## O vacancy in a-InGaZnO4 (quench rate 3 K/ps), structure 3, 168 atoms per cell
DFT-r2SCAN results
remark: a learned potential made the glass; not checked against measurements
long-range migration barrier from the deepest site (charge +2): 1.25 eV

## interstitial H in amorphous In-Ga-Zn-O with an In:Ga:Zn atomic ratio of 2:1:1, structure 6, 171 atoms per cell
DFT-HSE06 results
remark: a learned potential made the glass; the activation energy is too high, to judge by measurements
long-range migration barrier from the deepest site (charge +1): 1.27 eV